Calculated properties

At the harmonic transition-state theory on r²SCAN+rVV10//rev-vdW-DF2 level, the bond-breaking step that turns adsorbed AlF2 into adsorbed AlF plus fluorine adatom on Al/Ru-terminated RuAl(110) (remark: the same calculation in rev-vdW-DF2 missed its lab check on barriers; the slab's lower magnetic state isn't used) shows a log10(kf/s⁻¹) at 200 °C of 8.6, a log10(kf/s⁻¹) at 300 °C of 9.4, a log10(kf/s⁻¹) at 400 °C of 9.9 and a log10 of the reverse rate constant in s⁻¹ at 300 °C, per site at unit coverages of 12.8. At the RPBE on r²SCAN geometries level, interstitial platinum (Pt(i)) diffusion in tungsten carbide (WC) (P-6m2) (remark: not checked against measurements) shows an activation energy for migration within the (001) plane of 1.70 eV, an upper-bound activation energy for migration in three dimensions of 3.74 eV, a formation energy of the highest transition state for Pt migration, referenced to bulk Pt of 13.18 eV, a relative energy of the true interstitial configuration, referenced to the most stable configuration with the atom on a host site of 0.26 eV and a migration barrier for purely interstitial diffusion, without occupying a host lattice site of 3.85 eV. According to HSE, chlorine substituting for oxygen in amorphous indium gallium zinc oxide (In:Ga:Zn = 1:1:2) (remark: a learned potential made the glass; not checked against measurements; the sites that gave a value needn't be typical) has a standard deviation over sites of the Fermi level, counted upwards from the conduction band minimum, at which the ion takes two electrons and parts into a neutral O vacancy and a distant ion (charge +1) of 0.24 eV. According to PBEsol at r²SCAN's lattice, the (Si(Ga)–O(i)) defect complex in monoclinic gallium oxide (charge +1, at a 4-fold site of Ga and a 3-fold site of O, Cs symmetry, local vibrational mode: the 2nd highest of 5) (remark: its lab check passed, but had no case like this) has a vibrational frequency in the harmonic approximation of 921 1/cm. At the HSE level, the Σ67 (337)[1-10] symmetric tilt grain boundary in rock-salt MgO (remark: not checked against measurements) shows an EGB of 2.502 J/m². According to r²SCAN, Ir at the Σ13 (510)[001] symmetric tilt grain boundary in bcc Mo (one solute atom per 0.76 nm²) (remark: only its sign was checked against measurements) has a free-surface minus interface segregation energy per solute atom (Rice-Wang, negative = embrittling), with the most stable site on either fracture surface of -0.48 eV and a change in work of separation per unit area (solute at its most stable site on either fracture surface) of -0.10 J/m². According to rev-vdW-DF2, the reaction Ir(EtCp)(cod)* → Ir(cyclo[CCH2CH2CHCHCH2CH2CH])(EtCp)* + H* on Ir(211) precovered with 1.1 (EtCp) per nm² (1.82 nm² cell, cod: 1,5-cyclooctadiene) (remark: this method missed its lab check on clean surfaces' barriers; the barrier may be far too high, as the path may not begin at the reactant's lowest pose; the layer rearranges into a higher form than its reference, and a lower one may exist; the search may have missed a lower arrangement of the layer; the clean surface was searched harder than the layer) has a TS energy shift, covered minus clean surface, gas-referenced of 1.22 eV. According to RPBE//rev-vdW-DF2, NH3* dissociation to NH2* and H* on the Ru(10-15) surface with 1.8 preadsorbed EtCp ligands per nm² (1.69 nm² cell) (remark: any barrier to entering the layer is left out) has a transition-state energy relative to the gas-phase reactant of 0.68 eV. At the r²SCAN level, a missing phosphorus atom at the indium-terminated core of the 90° Shockley partial in indium phosphide (InP) (F-43m) (Burgers vector 1/6⟨112⟩, line along ⟨110⟩, glide plane (111), core structure: glide set, with the double-period reconstruction, one defect per 16.7 Å of line) (remark: this method missed its lab check in Si; includes the potential of a charged line, which depends on the cell) shows a segregation energy to the dislocation with EF at VBM + 0.54 eV, sign chosen so that positive means attraction of 1.49 eV and a segregation energy to the dislocation with EF at VBM + 1.03 eV, sign chosen so that positive means attraction of 1.00 eV. At the ωB97M-V/SMD//B3LYP-D4 level, the aqueous cleavage of the Zn-O bond of Zn(OH)(H2O)2-OZn(OH)(H2O)2 (a cluster model of an oxide of In, Ga, Zn or Sn, such as IGZO or ITO) by H2O2 (keeping its O-O bond) (3 further explicit waters, etchant at 1 mol/L, a path on which the metal first binds the new group) (remark: this method missed its lab check; the metal has fewer neighbors than in many solids, so may react far more easily than its film; the metal may hold too few waters; ωB97M-V's barriers on metals are below measured ones; forms with a further bridge, which can be much lower, were left out) shows a gas-phase electronic energy term in the Gibbs free energy barrier ΔG‡ at 25 °C of 15.2 kJ mol⁻¹, an implicit solvation term in ΔG‡ (25 °C) of 13.5 kJ mol⁻¹, a zero-point energy contribution to the Gibbs free energy of activation at 25 °C of 0.3 kJ mol⁻¹, a thermal contribution to the activation enthalpy (excluding zero-point energy) at 25 °C of -3.7 kJ mol⁻¹ and a −TΔS‡ at 25 °C of 5.6 kJ mol⁻¹. According to DD-PBE0 on HSE06 geometries, a Pd(Si) center in beta-silicon nitride (charge 0, spin 1, about C1 symmetry, nucleus: Si with 4 N at 1.68 to 1.74 Å, 3.07 Å from the atom with the most spin) (remark: the ground state is unsure; the isotropic part lacks core polarization) has a Si-29 contact hyperfine constant of 2.57 MHz and a silicon-29 dipolar hyperfine coupling constant (A∥ − A_iso)/2 of -0.54 MHz. According to LDA, Pca2₁ HfO2 with Y on 9.38% and V on 9.38% of the cation sites (stress-free, one quasi-random Hf26Y3V3O64 cell, uniform polarization reversal with the polar and spacer layers swapping roles) (remark: not checked against measurements) has a ΔE between final and initial polarization states, E_final − E_initial, with dopants kept on their original sites of 8.2 meV per formula unit and a spontaneous polarization Ps (half the switched charge along c) of 51.2 μC cm⁻². According to TASK on r²SCAN geometries, Tl-substituted Si3Ge (P-4m2, 4.17% of the Si sublattice, dopant concentration 1.5×10²¹ cm⁻³) (ordered alloy, periodic array of neutral dopants, site beside 2 Si and 2 Ge, at the undoped r2SCAN lattice, site symmetry mm2, no spin-orbit coupling) (remark: not checked against measurements; another form is close in energy, and other methods may prefer it) has a p/NA of 1. According to HSE06 on r²SCAN geometries, an O atom (bonded to 2 In and 1 Ga at 1.81 to 2.13 Å) in amorphous InGaO_x (In/Ga = 3/1) (defect-free, quenched sample 6) (remark: such values missed their lab check; a learned potential made the glass) has a ¹⁷O C_Q of 5.55 MHz. At the r²SCAN level, an O atom (bonded to 2 In and 1 Zn at 1.84 to 2.06 Å) in a-In–Ga–Zn–O with cation ratio In:Ga:Zn = 4:1:1 (defect-free, quenched sample 6) (remark: such values missed their lab check; a learned potential made the glass) shows a ¹⁷O C_Q of 5.47 MHz and a ηQ of 0.66. At the HSE level, a Li(i) center in InAl3P4 (indium aluminum phosphide) (P-43m) (an ordered alloy, with the pure elements as reservoirs) (remark: a lower state may be missing; not checked against measurements) shows a formation energy for EF in the middle of the band gap of -0.52 eV, a lowest-formation-energy charge state at midgap of 1 e and a formation energy at the VBM for charge state +1 of -1.72 eV.